Relaxed structures from a DFT study of a neutral Bi atom on Ge's site in clean Ge(001)-2×1, strained by −3.0% in its plane

They can include metastable forms and reference structures, such as a clean host or a free molecule. Learned potentials proposed many of the starting structures, and made any amorphous part.

A slab (BiGe111H16), relaxed in r2SCAN+rVV10 with the first 32 atoms held:
128
Lattice="10.975 0 0 0 10.975 0 0 0 32.5" pbc="T T F"
H 3.304 0.56 6
H 8.791 0.56 6
H 4.928 2.184 6
H 10.415 2.184 6
H 0.56 3.304 6
H 6.047 3.304 6
H 2.184 4.928 6
H 7.671 4.928 6
H 3.304 6.047 6
H 8.791 6.047 6
H 4.928 7.671 6
H 10.415 7.671 6
H 0.56 8.791 6
H 6.047 8.791 6
H 2.184 10.415 6
H 7.671 10.415 6
Ge 4.116 1.372 7.026
Ge 9.603 1.372 7.026
Ge 1.372 4.116 7.026
Ge 6.859 4.116 7.026
Ge 4.116 6.859 7.026
Ge 9.603 6.859 7.026
Ge 1.372 9.603 7.026
Ge 6.859 9.603 7.026
Ge 0 0 8.47
Ge 5.487 0 8.47
Ge 2.744 2.744 8.47
Ge 8.231 2.744 8.47
Ge 0 5.487 8.47
Ge 5.487 5.487 8.47
Ge 2.744 8.231 8.47
Ge 8.231 8.231 8.47
Ge 1.372 1.37 9.905
Ge 6.858 1.374 9.909
Ge 4.118 4.115 9.909
Ge 9.6 4.117 9.903
Ge 1.371 6.861 9.912
Ge 6.86 6.857 9.903
Ge 4.114 9.604 9.905
Ge 9.605 9.603 9.912
Ge 10.968 2.741 11.337
Ge 8.234 5.49 11.346
Ge 5.485 8.225 11.337
Ge 2.742 10.974 11.348
Ge 8.234 0.006 11.351
Ge 5.484 2.741 11.358
Ge 2.75 5.49 11.35
Ge 0.001 8.233 11.361
Ge 4.108 1.366 12.8
Ge 9.61 1.375 12.798
Ge 1.367 4.11 12.771
Ge 6.865 4.12 12.79
Ge 4.118 6.868 12.797
Ge 9.599 6.857 12.8
Ge 1.377 9.607 12.804
Ge 6.855 9.597 12.772
Ge 0.005 0.007 14.249
Ge 2.709 2.731 14.229
Ge 8.24 2.756 14.238
Ge 0.018 5.485 14.226
Ge 5.495 5.492 14.234
Ge 8.224 8.245 14.229
Ge 5.479 10.946 14.226
Ge 2.754 8.241 14.253
Ge 6.878 1.334 15.639
Ge 4.075 4.134 15.638
Ge 1.367 1.367 15.724
Ge 9.646 4.102 15.685
Ge 1.375 6.862 15.679
Ge 6.838 6.896 15.684
Ge 4.118 9.605 15.723
Ge 9.603 9.605 15.678
Ge 5.36 2.618 16.99
Ge 2.736 5.485 17.126
Ge 8.356 5.614 17.054
Ge 0.013 8.246 17.119
Ge 8.228 10.967 17.126
Ge 0.006 2.743 17.19
Ge 5.487 8.238 17.19
Ge 2.73 10.961 17.184
Ge 9.606 1.319 18.599
Ge 4.105 1.368 18.623
Ge 1.399 4.132 18.609
Bi 6.839 4.089 18.633
Ge 4.055 6.872 18.599
Ge 9.654 6.919 18.624
Ge 1.353 9.576 18.613
Ge 6.885 9.62 18.61
Ge 0.029 5.505 20.049
Ge 5.512 0.013 20.052
Ge 2.781 2.79 20.074
Ge 2.684 8.198 20.086
Ge 8.272 8.283 20.075
Ge 10.965 10.938 20.062
Ge 8.325 2.557 20.232
Ge 5.328 5.61 20.212
Ge 1.375 1.377 21.429
Ge 4.11 9.6 21.433
Ge 9.642 4.129 21.478
Ge 6.881 6.915 21.488
Ge 1.346 6.834 21.614
Ge 9.622 9.619 21.615
Ge 6.816 1.296 21.665
Ge 4.087 4.115 21.661
Ge 2.737 -0.001 22.85
Ge 0.034 2.745 22.891
Ge 8.22 5.476 22.874
Ge 5.482 8.27 22.903
Ge 5.483 2.737 23.113
Ge 2.711 5.486 23.131
Ge 10.967 8.222 23.096
Ge 8.237 10.944 23.133
Ge 3.959 1.395 24.462
Ge 9.571 1.515 24.467
Ge 1.417 3.963 24.522
Ge 6.997 4.068 24.478
Ge 9.456 6.883 24.47
Ge 4.068 7.007 24.472
Ge 6.91 9.454 24.532
Ge 1.515 9.56 24.453
Ge 0.69 0.679 25.286
Ge 10.278 4.785 25.293
Ge 6.162 6.166 25.281
Ge 4.796 10.281 25.291
Ge 8.611 3.116 26.131
Ge 7.843 7.801 26.149
Ge 3.115 8.618 26.13
Ge 2.37 2.327 26.156

A slab (BiGe111H16), relaxed in r2SCAN+rVV10 with the first 32 atoms held:
128
Lattice="10.975 0 0 0 10.975 0 0 0 32.5" pbc="T T F"
H 3.304 0.56 6
H 8.791 0.56 6
H 4.928 2.184 6
H 10.415 2.184 6
H 0.56 3.304 6
H 6.047 3.304 6
H 2.184 4.928 6
H 7.671 4.928 6
H 3.304 6.047 6
H 8.791 6.047 6
H 4.928 7.671 6
H 10.415 7.671 6
H 0.56 8.791 6
H 6.047 8.791 6
H 2.184 10.415 6
H 7.671 10.415 6
Ge 4.116 1.372 7.026
Ge 9.603 1.372 7.026
Ge 1.372 4.116 7.026
Ge 6.859 4.116 7.026
Ge 4.116 6.859 7.026
Ge 9.603 6.859 7.026
Ge 1.372 9.603 7.026
Ge 6.859 9.603 7.026
Ge 0 0 8.47
Ge 5.487 0 8.47
Ge 2.744 2.744 8.47
Ge 8.231 2.744 8.47
Ge 0 5.487 8.47
Ge 5.487 5.487 8.47
Ge 2.744 8.231 8.47
Ge 8.231 8.231 8.47
Ge 1.372 1.37 9.905
Ge 6.859 1.375 9.909
Ge 4.118 4.115 9.909
Ge 9.6 4.116 9.903
Ge 1.372 6.861 9.912
Ge 6.86 6.857 9.903
Ge 4.114 9.604 9.905
Ge 9.605 9.603 9.912
Ge 10.969 2.741 11.337
Ge 8.234 5.491 11.346
Ge 5.485 8.225 11.337
Ge 2.742 10.974 11.348
Ge 8.234 0.006 11.35
Ge 5.484 2.741 11.358
Ge 2.75 5.49 11.35
Ge 0.001 8.233 11.361
Ge 4.109 1.364 12.801
Ge 9.612 1.374 12.797
Ge 1.366 4.111 12.772
Ge 6.864 4.121 12.79
Ge 4.119 6.867 12.798
Ge 9.6 6.856 12.8
Ge 1.376 9.609 12.804
Ge 6.854 9.598 12.771
Ge 2.715 2.735 14.226
Ge 8.236 2.752 14.234
Ge 0.014 5.481 14.229
Ge 5.5 5.496 14.238
Ge 2.75 8.237 14.249
Ge 8.228 8.249 14.226
Ge 5.475 10.941 14.229
Ge 0.009 0.011 14.253
Ge 6.877 1.332 15.638
Ge 4.078 4.135 15.638
Ge 1.373 1.374 15.723
Ge 9.64 4.094 15.684
Ge 1.374 6.86 15.678
Ge 6.845 6.903 15.685
Ge 4.11 9.598 15.724
Ge 9.605 9.606 15.679
Ge 5.361 2.616 16.99
Ge 2.735 5.484 17.126
Ge 8.358 5.612 17.054
Ge 0.014 8.245 17.119
Ge 8.228 10.967 17.126
Ge 0.006 2.744 17.19
Ge 5.486 8.237 17.19
Ge 2.73 10.962 17.184
Ge 9.616 1.311 18.599
Ge 4.112 1.361 18.623
Ge 1.389 4.142 18.61
Bi 6.833 4.096 18.632
Ge 4.062 6.862 18.599
Ge 9.662 6.911 18.624
Ge 1.345 9.585 18.614
Ge 6.876 9.63 18.609
Ge 8.249 8.26 20.05
Ge 5.533 0.037 20.074
Ge 2.756 2.768 20.052
Ge 0.051 5.529 20.075
Ge 2.707 8.221 20.061
Ge 10.942 10.916 20.086
Ge 8.353 2.584 20.212
Ge 5.3 5.581 20.232
Ge 1.368 1.368 21.433
Ge 4.12 9.607 21.429
Ge 9.657 4.138 21.487
Ge 6.872 6.898 21.479
Ge 1.387 6.879 21.615
Ge 9.577 9.577 21.615
Ge 6.859 1.343 21.662
Ge 4.04 4.072 21.665
Ge 2.742 10.969 22.849
Ge 0.037 2.74 22.903
Ge 8.219 5.477 22.874
Ge 5.487 8.265 22.891
Ge 5.481 2.739 23.113
Ge 2.712 5.492 23.132
Ge 10.966 8.224 23.096
Ge 8.23 10.942 23.132
Ge 4.139 1.214 24.462
Ge 9.751 1.325 24.472
Ge 1.223 4.166 24.532
Ge 6.813 4.252 24.478
Ge 9.627 6.712 24.471
Ge 4.259 6.825 24.468
Ge 6.707 9.647 24.523
Ge 1.33 9.747 24.452
Ge 2.051 2.053 25.292
Ge 8.911 3.419 25.28
Ge 7.527 7.531 25.291
Ge 3.421 8.919 25.287
Ge 0.388 0.372 26.129
Ge 5.859 5.864 26.132
Ge 10.546 5.1 26.151
Ge 5.07 10.599 26.156

A slab (BiGe111H16), relaxed in r2SCAN+rVV10 with the first 32 atoms held:
128
Lattice="10.975 0 0 0 10.975 0 0 0 32.5" pbc="T T F"
H 3.304 0.56 6
H 8.791 0.56 6
H 4.928 2.184 6
H 10.415 2.184 6
H 0.56 3.304 6
H 6.047 3.304 6
H 2.184 4.928 6
H 7.671 4.928 6
H 3.304 6.047 6
H 8.791 6.047 6
H 4.928 7.671 6
H 10.415 7.671 6
H 0.56 8.791 6
H 6.047 8.791 6
H 2.184 10.415 6
H 7.671 10.415 6
Ge 4.116 1.372 7.026
Ge 9.603 1.372 7.026
Ge 1.372 4.116 7.026
Ge 6.859 4.116 7.026
Ge 4.116 6.859 7.026
Ge 9.603 6.859 7.026
Ge 1.372 9.603 7.026
Ge 6.859 9.603 7.026
Ge 0 0 8.47
Ge 5.487 0 8.47
Ge 2.744 2.744 8.47
Ge 8.231 2.744 8.47
Ge 0 5.487 8.47
Ge 5.487 5.487 8.47
Ge 2.744 8.231 8.47
Ge 8.231 8.231 8.47
Ge 1.372 1.372 9.913
Ge 6.868 1.354 9.907
Ge 4.117 4.117 9.912
Ge 9.621 4.107 9.901
Ge 1.354 6.868 9.907
Ge 6.858 6.858 9.906
Ge 4.107 9.621 9.9
Ge 9.602 9.602 9.919
Ge 5.471 2.706 11.339
Ge 2.706 5.471 11.339
Ge 8.269 5.504 11.326
Ge 5.504 8.269 11.326
Ge 2.738 0.002 11.363
Ge 0.002 2.739 11.363
Ge 10.972 8.236 11.376
Ge 8.236 10.972 11.376
Ge 6.99 3.995 12.694
Ge 3.995 6.99 12.694
Ge 4.11 1.359 12.826
Ge 9.623 1.362 12.822
Ge 1.359 4.11 12.826
Ge 9.605 6.854 12.826
Ge 1.362 9.623 12.822
Ge 6.853 9.605 12.826
Ge 0.003 0.004 14.282
Ge 2.698 2.698 14.268
Ge 8.274 2.722 14.294
Bi 5.492 5.492 14.298
Ge 10.969 5.481 14.276
Ge 2.722 8.274 14.294
Ge 8.252 8.252 14.269
Ge 5.481 10.969 14.276
Ge 6.858 1.365 15.709
Ge 1.364 6.859 15.709
Ge 9.613 9.614 15.721
Ge 1.353 1.353 15.766
Ge 9.614 4.121 15.756
Ge 4.121 9.615 15.756
Ge 3.974 3.974 15.864
Ge 6.994 6.995 15.909
Ge 8.229 0.001 17.16
Ge 5.506 2.698 17.204
Ge 10.971 2.742 17.224
Ge 2.697 5.506 17.203
Ge 0 8.23 17.16
Ge 2.742 10.972 17.224
Ge 8.275 5.468 17.269
Ge 5.467 8.276 17.269
Ge 9.573 1.353 18.643
Ge 1.353 9.573 18.642
Ge 4.131 1.371 18.672
Ge 1.371 4.131 18.672
Ge 6.837 4.089 18.66
Ge 4.089 6.837 18.659
Ge 9.649 6.888 18.673
Ge 6.888 9.649 18.673
Ge 5.506 0.019 20.123
Ge 8.186 2.693 20.111
Ge 2.787 2.787 20.108
Ge 0.019 5.506 20.123
Ge 5.465 5.466 20.095
Ge 2.693 8.186 20.111
Ge 8.277 8.277 20.11
Ge 10.952 10.952 20.078
Ge 1.373 1.374 21.451
Ge 9.585 4.105 21.47
Ge 6.866 6.867 21.458
Ge 4.104 9.586 21.47
Ge 4.134 4.134 21.64
Ge 9.626 9.627 21.635
Ge 6.839 1.358 21.652
Ge 1.357 6.839 21.652
Ge 10.973 2.737 22.879
Ge 8.221 5.486 22.888
Ge 5.484 8.222 22.889
Ge 2.735 10.973 22.879
Ge 5.485 2.747 23.126
Ge 2.747 5.484 23.126
Ge 10.973 8.233 23.119
Ge 8.233 10.973 23.12
Ge 3.963 1.409 24.481
Ge 9.564 1.515 24.487
Ge 1.411 3.962 24.482
Ge 6.999 4.078 24.496
Ge 9.453 6.9 24.485
Ge 4.078 6.998 24.496
Ge 6.901 9.453 24.486
Ge 1.514 9.564 24.487
Ge 0.688 0.687 25.3
Ge 10.287 4.799 25.288
Ge 6.177 6.176 25.311
Ge 4.798 10.284 25.287
Ge 2.356 2.355 26.149
Ge 8.623 3.132 26.144
Ge 3.131 8.621 26.145
Ge 7.848 7.847 26.153

A slab (BiGe111H16), relaxed in r2SCAN+rVV10 with the first 32 atoms held:
128
Lattice="10.975 0 0 0 10.975 0 0 0 32.5" pbc="T T F"
H 3.304 0.56 6
H 8.791 0.56 6
H 4.928 2.184 6
H 10.415 2.184 6
H 0.56 3.304 6
H 6.047 3.304 6
H 2.184 4.928 6
H 7.671 4.928 6
H 3.304 6.047 6
H 8.791 6.047 6
H 4.928 7.671 6
H 10.415 7.671 6
H 0.56 8.791 6
H 6.047 8.791 6
H 2.184 10.415 6
H 7.671 10.415 6
Ge 4.116 1.372 7.026
Ge 9.603 1.372 7.026
Ge 1.372 4.116 7.026
Ge 6.859 4.116 7.026
Ge 4.116 6.859 7.026
Ge 9.603 6.859 7.026
Ge 1.372 9.603 7.026
Ge 6.859 9.603 7.026
Ge 0 0 8.47
Ge 5.487 0 8.47
Ge 2.744 2.744 8.47
Ge 8.231 2.744 8.47
Ge 0 5.487 8.47
Ge 5.487 5.487 8.47
Ge 2.744 8.231 8.47
Ge 8.231 8.231 8.47
Ge 1.373 1.373 9.913
Ge 6.868 1.354 9.907
Ge 4.117 4.117 9.912
Ge 9.621 4.107 9.9
Ge 1.354 6.868 9.907
Ge 6.858 6.858 9.906
Ge 4.107 9.621 9.9
Ge 9.602 9.602 9.919
Ge 5.471 2.706 11.338
Ge 2.706 5.471 11.338
Ge 8.269 5.504 11.326
Ge 5.504 8.269 11.326
Ge 2.739 0.003 11.363
Ge 0.002 2.739 11.363
Ge 10.972 8.236 11.377
Ge 8.236 10.972 11.377
Ge 6.988 3.995 12.694
Ge 3.995 6.988 12.694
Ge 4.112 1.358 12.825
Ge 9.625 1.362 12.822
Ge 1.358 4.112 12.825
Ge 9.606 6.853 12.827
Ge 1.362 9.625 12.822
Ge 6.853 9.606 12.827
Ge 0.014 0.014 14.285
Ge 2.708 2.708 14.263
Ge 8.27 2.719 14.29
Bi 5.506 5.506 14.302
Ge 10.966 5.478 14.28
Ge 2.719 8.27 14.29
Ge 8.262 8.262 14.267
Ge 5.478 10.966 14.28
Ge 6.858 1.365 15.709
Ge 1.364 6.859 15.709
Ge 9.621 9.622 15.721
Ge 1.365 1.366 15.766
Ge 9.609 4.116 15.756
Ge 4.116 9.609 15.756
Ge 3.982 3.983 15.859
Ge 7.009 7.009 15.915
Ge 2.748 0.002 17.225
Ge 8.235 0.007 17.16
Ge 0.002 2.748 17.224
Ge 5.51 2.704 17.202
Ge 2.704 5.511 17.201
Ge 0.006 8.235 17.16
Ge 8.282 5.472 17.271
Ge 5.472 8.282 17.271
Ge 9.586 1.351 18.643
Ge 1.351 9.586 18.642
Ge 4.144 1.369 18.672
Ge 1.369 4.144 18.672
Ge 6.835 4.102 18.659
Ge 4.102 6.835 18.659
Ge 9.663 6.887 18.673
Ge 6.887 9.663 18.673
Ge 5.539 0.053 20.145
Ge 8.218 2.726 20.089
Ge 2.768 2.768 20.087
Ge 5.446 5.445 20.117
Ge 0.053 5.539 20.144
Ge 2.726 8.218 20.089
Ge 8.258 8.258 20.087
Ge 10.933 10.934 20.1
Ge 1.367 1.369 21.452
Ge 9.605 4.126 21.468
Ge 6.859 6.86 21.456
Ge 4.125 9.606 21.468
Ge 4.096 4.095 21.641
Ge 9.588 9.588 21.635
Ge 6.891 1.41 21.653
Ge 1.41 6.891 21.653
Ge 2.745 0.007 22.878
Ge 0.005 2.747 22.88
Ge 8.23 5.496 22.887
Ge 5.493 8.23 22.887
Ge 8.242 0.006 23.12
Ge 5.494 2.757 23.127
Ge 2.757 5.494 23.127
Ge 0.006 8.242 23.119
Ge 4.159 1.23 24.481
Ge 9.76 1.335 24.489
Ge 1.231 4.159 24.481
Ge 6.822 4.275 24.497
Ge 9.649 6.721 24.483
Ge 4.275 6.819 24.498
Ge 6.721 9.647 24.482
Ge 1.337 9.76 24.487
Ge 2.063 2.062 25.298
Ge 8.927 3.438 25.29
Ge 7.554 7.553 25.302
Ge 3.438 8.924 25.29
Ge 10.594 5.105 26.14
Ge 5.105 10.592 26.139
Ge 0.397 0.395 26.153
Ge 5.889 5.887 26.166
